{"compound": "InGaZnO4 (amorphous)", "system": "O atom (bonded to 2 In and 2 Zn; 3.88 Å from the defect) at an O vacancy holding two H (charge +2; as one H on metal and a hydroxyl; the missing O was bonded to 1 Ga and 3 Zn; nearest metals Zn at 1.8 Å, Zn at 1.9 Å, Zn at 2.7 Å, Ga at 3.1 Å and In at 3.4 Å)", "method": "DFT-r2SCAN", "remark": "not checked against measurements; a learned potential made the glass; without the cell's charged background, about 0.2 eV higher per unit of positive charge; with the core hole its sign may differ", "initial-state O 1s core-level shift (CLS) from the mean O binding energy in the defect-free film [eV]": 0.52, "initial-state ΔBE(O 1s) vs. the same atom without the defect [eV]": 0.07}